Simulation summary

formula	symmetry	theory	remark	mean electron mass [electron masses]
ScMgTlI2Br4	C2, No. 5	DFT (LDA)	doubtful: it relaxed to a cell whose proportions differ from the given one's by over 8%	1.81